Calculated properties

Compound  Space group  Case  Functional  Result
Sr4As2O  I4/mmm  (001) surface, ending in Sr over As  r²SCAN+rVV10  filled surface states above valence top 0.32 eV; tensile surface stress averaged over directions 1.0 N/m
Hf2SrBaO6(101) surface  I-42m  terminated by half a layer of BaO, with O beneath  DFT-r2SCAN  filled surface states above valence top 0.51 eV; tensile surface stress averaged over directions -0.1 N/m
Zn3Sb4O6F6(100) surface  I-43m  terminated by half a layer of O2F2, with 2 Sb beneath  DFT-r2SCAN  filled surface states above valence top 0.21 eV; tensile surface stress averaged over directions 1.1 N/m
BaPO3F  P21/c  (10-1) surface, ending in OF over F  DFT-r2SCAN  filled surface states above valence top 0.21 eV; empty surface states below conduction bottom 0.21 eV; tensile surface stress averaged over directions 0.6 N/m
MnLaSbO6(0001) surface  P312  terminated by half a layer of La, with 3 O beneath  r²SCAN+U  filled surface states above valence top 0.54 eV; empty surface states below conduction bottom 0.15 eV; tensile surface stress averaged over directions -1.6 N/m
GaCsTe2(110) surface  C2/c  terminated by 2 Te, with Ga beneath  r²SCAN+rVV10  filled surface states above valence top 0.19 eV; empty surface states below conduction bottom 0.18 eV; tensile surface stress averaged over directions 0.0 N/m
spinel ZnGa2O4  Fd-3m  (100) surface, ending in half a plane of Zn over 2 O  DFT-r2SCAN  filled surface states above valence top 0.49 eV; tensile surface stress averaged over directions 0.7 N/m
HfMgO3(01-12) surface  R-3  terminated by 2 O, with MgHf beneath  DFT-r2SCAN  filled surface states above valence top 0.66 eV; empty surface states below conduction bottom 0.56 eV; tensile surface stress averaged over directions -0.3 N/m